{"compound": "UMgAgS4", "space_group": "No. 74", "method": "hybrid DFT (HSE06)", "calculated direct gap Eg^dir [eV]": 1.88}
{"compound": "Ti10C9", "space_group": "No. 15", "method": "DFT (r2SCAN)", "DOS at EF [per eV per atom]": 0.25}
{"compound": "Ga3Au2RhMg3", "space_group": "No. 189", "method": "DFT (r2SCAN)", "remark": "metallic, and in good metals electrons carry most of the heat", "Pugh's ductility index (B/G)": 2.68, "longitudinal acoustic velocity [km s⁻¹]": 4.03, "shear wave velocity [km s⁻¹]": 2.01, "mean acoustic wave velocity [km s⁻¹]": 2.26, "Debye temperature θD [K]": 262, "minimum lattice thermal conductivity κ_min [W/(m·K)]": 0.68}
{"compound": "Ga5P3Te2S", "space_group": "No. 25", "method": "DFT (r2SCAN)", "DOS-weighted average of E − E_VBM over occupied Te 5s states [eV]": -10.96, "5p orbital population per Te atom (occupied states)": 4.1, "DOS-weighted average of E − E_VBM over occupied Te 5p states [eV]": -2.62, "3p orbital population per S atom (occupied states)": 4.6, "DOS-weighted average of E − E_VBM over occupied S 3p states [eV]": -2.33}
{"compound": "PtRuY2", "space_group": "No. 123", "method": "DFT (r2SCAN)", "principal EFG component Vzz at the Y site [×10²¹ V/m²]": -1.71, "electric field gradient asymmetry η at the yttrium nucleus": 0.97, "principal EFG component Vzz at the Ru site [×10²¹ V/m²]": -4.59, "electric field gradient asymmetry η at the ruthenium nucleus": 0.00, "Ru quadrupolar coupling magnitude [MHz]": 51.1, "frequency of the uppermost Ru NQR line [MHz]": 15.3}
{"compound": "Li2RaMgP2O8", "space_group": "No. 147", "method": "r2SCAN + spin-orbit coupling", "VB spin splitting [meV]": 0.00, "α (VB spin splitting) [eV Å]": 0.00, "SOC-induced conduction-band spin splitting [meV]": 0.00, "CB spin-splitting coefficient α [eV Å]": 0.00}
{"compound": "ZnPtCa", "space_group": "No. 63", "method": "DFT (r2SCAN)", "unscreened Drude plasma energy [eV]": 4.81, "lowest of the three principal unscreened plasma energies [eV]": 3.14, "lowest plasmon energy ħω_pl [eV]": 7.93, "localized surface plasmon resonance quality factor −ε1/ε2 at 633 nm": 0.81, "total solar absorptance of an opaque surface [%]": 37, "VLT (10 nm film) [%]": 44}
{"compound": "CdSbO2F", "space_group": "P21/m", "method": "r2SCAN+rVV10", "E_f [eV per atom]": -1.8}
{"compound": "Ag2CuSr2", "space_group": "No. 12", "method": "DFT (r2SCAN)", "absorption cross section per unit volume of a small sphere in water from 400 to 700 nm [μm²/μm³]": 35, "absorption cross section per unit volume of a small sphere in water from 700 to 1350 nm [μm²/μm³]": 6.9}
{"compound": "C9H12O4", "space_group": "No. 1", "method": "r2SCAN+rVV10", "energy separation between the two highest valence bands [eV]": 0.02}
{"compound": "Ni8Co", "space_group": "No. 139", "method": "DFT (r2SCAN)", "magnetization [T]": 0.97, "spin polarisation at the Fermi level [%]": -68}
{"compound": "Rb2SHI", "space_group": "No. 11", "method": "r2SCAN + spin-orbit coupling", "r²SCAN energy gap with spin-orbit interaction [eV]": 3.94}
{"compound": "B4PoO8", "space_group": "No. 15", "method": "r2SCAN shifted to the HSE06 gap", "n(0)": 1.95, "ion-clamped dielectric constant": 3.81, "n(589 nm)": 1.98, "long-wavelength Δn": 0.090, "Δn(589 nm)": 0.097, "Abbe number Vd": 42}
{"compound": "TlCu2O2", "space_group": "Imma", "method": "DFT (r2SCAN)", "electron effective mass along b [mₑ]": 1.5, "me* along a [mₑ]": 1.6, "electron effective mass along c [mₑ]": 4.2}
{"compound": "IrCoAsO6", "space_group": "No. 163", "method": "r2SCAN+U", "ρλ along the worst axis [×10⁻¹⁶ Ω m²]": 368, "transport spin polarisation [%]": 100}
{"compound": "PtPdTi2Ge2", "space_group": "No. 6", "method": "DFT (r2SCAN)", "3d orbital population per Ti atom (occupied states)": 2.8, "DOS-weighted average of E − E_VBM over occupied Ti 3d states [eV]": -1.84, "4d orbital population per Pd atom (occupied states)": 9.1, "DOS-weighted average of E − E_VBM over occupied Pd 4d states [eV]": -4.19, "5d orbital population per Pt atom (occupied states)": 8.8, "DOS-weighted average of E − E_VBM over occupied Pt 5d states [eV]": -4.30}
{"compound": "MgZr4Ag", "space_group": "P4/mmm", "method": "DFT (r2SCAN)", "imaginary part of the interband dielectric function at 0.5 eV": 57, "imaginary part of the interband dielectric function at 0.75 eV": 47, "imaginary part of the interband dielectric function at 1 eV": 35, "imaginary part of the interband dielectric function at 1.25 eV": 35, "imaginary part of the interband dielectric function at 1.5 eV": 33, "imaginary part of the interband dielectric function at 2 eV": 21}
{"compound": "Sn2In3NiCa3", "space_group": "No. 189", "method": "DFT (r2SCAN)", "C11 [GPa]": 98.3, "C12 [GPa]": 30.8, "C13 [GPa]": 34.9, "C33 [GPa]": 85.2, "C44 [GPa]": 45.3}
{"compound": "C14H13NOS", "space_group": "No. 4", "method": "r2SCAN + spin-orbit coupling", "VB spin splitting [meV]": 2, "SOC-induced conduction-band spin splitting [meV]": 0.00}
{"compound": "Ti2PuBaO6", "space_group": "No. 123", "method": "r2SCAN+U", "L*": 42, "a* (CIELAB colour)": -3, "CIELAB b*": -3, "chroma C*": 4}
{"compound": "Ni3Sn", "space_group": "P63/mmc", "method": "DFT (r2SCAN)", "Ni 3d contribution to N(EF) in states per eV per Ni atom": 0.54, "Sn 5s contribution to N(EF) in states per eV per Sn atom": 0.043, "Sn 5p contribution to N(EF) in states per eV per Sn atom": 0.22}
{"compound": "VBa2O4", "space_group": "No. 62", "method": "r2SCAN+U", "average spin moment per V atom including induced moments [μ_B]": 1}
{"compound": "Au4Pd2Hf", "space_group": "No. 12", "method": "DFT (r2SCAN)", "density of states at the Fermi level with spin-orbit coupling [per eV per atom]": 0.20}
{"compound": "La2GeTaN5", "space_group": "Cmc21", "method": "DFT (r2SCAN)", "crystal density [g/cm³]": 8.02}
{"compound": "GdAl", "space_group": "Cmcm", "method": "DFT (r2SCAN)", "ρλ along the worst axis [×10⁻¹⁶ Ω m²]": 87.5}
{"compound": "Cu2CaO4", "space_group": "No. 53", "method": "DFT (r2SCAN)", "C44 [GPa]": 62.4, "C55 [GPa]": 40.9, "C66 [GPa]": 19.3}
{"compound": "BiMgCa2N", "space_group": "No. 123", "method": "DFT (r2SCAN)", "⟨V_Bader⟩(Ca) [Å³]": 13.6, "⟨V_Bader⟩(Mg) [Å³]": 7.3, "⟨V_Bader⟩(Bi) [Å³]": 50.0, "⟨V_Bader⟩(N) [Å³]": 21.7}
{"compound": "CuY2Ge4O12", "space_group": "No. 2", "method": "r2SCAN shifted to the HSE06 gap", "direct absorption edge (α = 1 μm⁻¹) [eV]": 5.35, "calculated absorption onset energy minus bandgap [eV]": 1.04, "direct absorption edge (α = 10 μm⁻¹) [eV]": 5.88, "absorption coefficient at 589 nm from direct transitions [per μm]": 0.00, "η_max of an ideal 0.5 μm thick solar cell (direct transitions only) [%]": 0.0}
{"compound": "SnTi4C2Te", "space_group": "No. 187", "method": "DFT (r2SCAN)", "reflectance at 450 nm [%]": 43, "reflectance at 550 nm [%]": 46, "reflectance at 633 nm [%]": 46, "reflectance at 650 nm [%]": 47}
{"compound": "CrW4Ta5", "space_group": "No. 123", "method": "DFT (r2SCAN)", "principal EFG component Vzz at the Cr site [×10²¹ V/m²]": -0.83, "electric field gradient asymmetry η at the chromium nucleus": 0.00, "Cr quadrupolar coupling magnitude [MHz]": 2.99, "frequency of the uppermost Cr NQR line [MHz]": 1.50}
{"compound": "Pb2CdMgRb4", "space_group": "No. 12", "method": "hybrid DFT (HSE06)", "calculated direct gap Eg^dir [eV]": 0.50, "calculated fundamental gap including spin–orbit effects [eV]": 0.16, "calculated minimum direct band gap with spin-orbit coupling [eV]": 0.50}
{"compound": "RhNiNb2", "space_group": "No. 139", "method": "DFT (r2SCAN)", "reflectance at 450 nm [%]": 57, "reflectance at 550 nm [%]": 67, "reflectance at 633 nm [%]": 69, "reflectance at 650 nm [%]": 69}